According to PBEsol, LuAlB2O6 [R-3, #148] has an elastic constant C33 of 229.7 GPa, an elastic constant C44 of 81.71 GPa, a Poisson's ratio (Hill average) of 0.285, a longitudinal speed of sound in a polycrystal of 7.403 km/s, a transverse speed of sound in a polycrystal of 4.062 km/s and an elastic Debye temperature of 636.9 K.
At the r2SCAN level, Ta4Sb2AsP [P-3m1, #164] (keeping the Hf4Sb2AsP lattice) shows an elastic constant C33 of 133.9 GPa, an elastic constant C44 of 51.17 GPa, a Poisson's ratio (Hill average) of 0.339, a longitudinal speed of sound in a polycrystal of 3.637 km/s, a transverse speed of sound in a polycrystal of 1.795 km/s and an elastic Debye temperature of 217.1 K.